formula & space group & method & single-crystal elastic constant C44 [GPa] & polarization-averaged intraband plasma energy [eV] & mean ρ$_{0}$ × λ over crystal directions [10⁻¹⁶ Ω m²] & ν$_{VRH}$ & isotropic aggregate V$_{P}$ [km s⁻¹] & transverse sound velocity v$_{t}$ of the polycrystalline aggregate [km s⁻¹] \\
\hline
AgScZn$_{2}$ & F-43m, no. 216 & DFT-PBEsol & 52.14 & 5.045 & 12.74 & 0.366 & 4.327 & 1.988 \\